Computed values

gaseous MoOCl(OMe)⁻, doublet, anion of: chloro(methoxo)oxomolybdenum by ωB97X-D3(BJ) => Hirshfeld ρ_s(Cl) 0.06, sum of Hirshfeld atomic spin populations over the methoxo ligand 0.05
gaseous MoOCl(OMe), name: chloro(methoxo)oxomolybdenum by ωB97X-D3(BJ) => Hirshfeld ρ_s(Cl) 0.11, sum of Hirshfeld atomic spin populations over the methoxo ligand 0.10
gaseous CClBr2I⁺, doublet, rearranged, cation of: dibromochloroiodomethane by ωB97X-D3(BJ) (remark: the ion is at best metastable) => Hirshfeld ρ_s(Cl) 0.00, minimum Hirshfeld spin population on any Br atom 0.00, max. Hirshfeld spin on any one Br atom 0.34, Hirshfeld ρ_s(I) 0.64
gaseous MoO2Cl(OEt)⁻, doublet, anion of: chloro(ethoxo)dioxomolybdenum by ωB97X-D3(BJ) => Hirshfeld ρ_s(Cl) 0.07, Hirshfeld spin population on the ethoxy ligand 0.08
gaseous SiF2ClI⁻, doublet, anion of: chlorodifluoroiodosilane by ωB97X-D3(BJ) => Hirshfeld ρ_s(Cl) 0.16, Hirshfeld ρ_s(I) 0.31
gaseous SiHClI, name: chloroiodosilyl radical by ωB97X-D3(BJ) => Hirshfeld ρ_s(Cl) 0.10, Hirshfeld ρ_s(I) 0.15
gaseous SiHClI2⁺, doublet, rearranged, cation of: chlorodiiodosilane by ωB97X-D3(BJ) => Hirshfeld ρ_s(Cl) 0.00, Hirshfeld spin population on each I atom 0.50
gaseous MoCpCl(CO)⁻, doublet, anion of: carbonylchloro(cyclopentadienyl)molybdenum by ωB97X-D3(BJ) => Hirshfeld ρ_s(Cl) 0.01, Hirshfeld spin population of the CO ligand -0.01
gaseous MoOCl(NEt2)⁺, doublet, cation of: chloro(diethylamido)oxomolybdenum by ωB97X-D3(BJ) => Hirshfeld ρ_s(Cl) 0.03, diethylamido ligand spin population (Hirshfeld) -0.06